Computed values

the gas-phase reaction GeHF3⁻ → GeHF2⁻ + F was studied in ωB97M-V//ωB97X-D3(BJ) (remark: not checked against measurements), where its dissociation energy at 0 K equals 3.40 eV.

The reaction Si-Si + NH3 → Si-NH2 + H-Si of one molecule with one Si-Si bond in hydrogenated amorphous silicon carbide (SiC:H) with 42% H (modelled as Si40C44H60) (at one 2.31 Å bond picked as typical, with the attacked Si bonded to 1 H, 2 C and 1 Si, and the leaving Si to 2 C and 2 Si at angles of 103°, 113° and 114° to the bond) was studied in PBE0-D3(BJ) on r2SCAN+rVV10 geometries (remark: the same calculation in r2SCAN+rVV10 missed its lab check on reaction energies; the glass is a bond-switching model), where its reaction energy (from the free gas and the empty glass, negative if favourable) equals 0.94 eV.

Within transition-state theory with Eckart tunneling on PBE0-D3(BJ)//ωB97X-D3(BJ), the homogeneous gas reaction in which SiH3N(CH3)2 and AlI3 swap ligands to yield SiH2IN(CH3)2 and AlHI2 (remark: not checked against measurements; the pair may be trapped as a complex) is found to have a log10 of the rate constant in cm³ molecule⁻¹ s⁻¹ (100 °C, high-pressure limit) of -17.7, a log10 of the rate constant in cm³ molecule⁻¹ s⁻¹ (200 °C, high-pressure limit) of -17.3, a log10 of the rate constant in cm³ molecule⁻¹ s⁻¹ (300 °C, high-pressure limit) of -17.0 and a log10 of the rate constant in cm³ molecule⁻¹ s⁻¹ (400 °C, high-pressure limit) of -16.8.

gaseous SiHMe (name: hydrido(methyl)silicon) was studied in B2GP-PLYP-D3(BJ)//ωB97X-D3(BJ) (remark: not checked against measurements), where its vertical ionization energy equals 8.61 eV, its adiabatic ionization energy equals 8.18 eV, its vertical electron affinity equals 0.59 eV and its anion vertical detachment energy equals 0.71 eV.

Within r2SCAN+rVV10//rev-vdW-DF2, SiCl3F adsorbed on Si-terminated hexagonal MoSi2(10-11) (remark: the same calculation in rev-vdW-DF2 missed its lab check on binding energies) is found to have a harmonic free energy of adsorption at 10 Pa (200 °C) of 0.79 eV, a harmonic free energy of adsorption at 10 Pa (300 °C) of 1.03 eV and a harmonic free energy of adsorption at 10 Pa (400 °C) of 1.26 eV.

self-trapped holes (a peroxide at charge +2) in amorphous In-Ga oxide (In:Ga = 1:1) (on atoms within a few Å of an O site at the top of the valence band, originally bonded to In at 2.00 Å, In at 2.04 Å) was studied in HISS (remark: a learned potential made the glass; not checked against measurements, and a related check on crystals missed; a single hole may be bound too weakly; one site in one model; includes a lasting rearrangement of the glass), where its effective correlation energy U equals -0.35 eV.

Te-substituted Hf0.5Zr0.5O2 with the tetragonal P42/nmc structure and an Te cation fraction of 3.12% (zero stress, one Zr16Hf15TeO64 special quasirandom structure (SQS)) was studied in PBEsol (remark: the same calculation in r2SCAN+rVV10 missed its lab check; functionals disagree widely), where its mean static permittivity (at fixed strain) equals 64.7, its lowest principal static permittivity (at fixed strain) equals 20.4, its middle principal static permittivity (at fixed strain) equals 85.3 and its highest principal static permittivity (at fixed strain) equals 88.6.

A Ga atom (neighbours O at 1.81, 1.82, 1.85 and 1.86 Å; nearest metal In at 3.02 Å; 2.65 Å from the defect) at interstitial H (charge +1; as a hydroxyl; nearest metals Zn at 2.5 Å, In at 2.6 Å, Ga at 2.6 Å, In at 2.7 Å and In at 3.0 Å) in amorphous In-Ga-Zn-O (In:Ga:Zn = 4:1:1) was studied in HSE06 on r2SCAN geometries (remark: such values missed their lab check; a learned potential made the glass), where its quadrupole coupling C_Q of ⁷¹Ga equals 18.1 MHz and its field-gradient asymmetry η equals 0.74.